Calculated properties

Q: What does r2SCAN with HSE06 band edges give for the vanadium self-interstitial in V$_2$O$_5$ [Cc, no. 9]?
A: The number of unpaired spins in charge state +5 is 0.00, the number of unpaired spins in charge state +4 is 1 and the number of unpaired spins in charge state +3 is 2.